Computed values

formula & space group & system & method & ionization energy [eV] \\
\hline
TlCdCrCl₆(112̄0) surface & P312, No. 149 & film thickness 13.0 Å & optB88-vdW & 6.60 \\
KCuS(0 0 1) surface & Pnma, No. 62 & film thickness 9.3 Å & HISS & 4.86 \\
SrSn₂Te₃(1 1 0) surface & Pmc2₁, No. 26 & film thickness 4.0 Å & r2SCAN+rVV10 & 5.05 \\
antifluorite Li2S & Fm-3m & (110) surface, 22.1 Å film & PBEsol & 5.40 \\
InGa3P3As & R3m & (11-20) surface, 9.9 Å film & r2SCAN+D4 & 5.34 \\
GaF₃ & - & slab cut parallel to the (101̄0) plane, thickness ~7 Å, Br replacing the outermost F atoms & PBEsol & 7.88 \\
Sb₂SeS₂ & - & isolated sheet & r2SCAN+D4 & 5.31 \\
MgSc2SnO6 & P-3m1 & (10-10) surface, 5.8 Å film & r²SCAN & 5.79 \\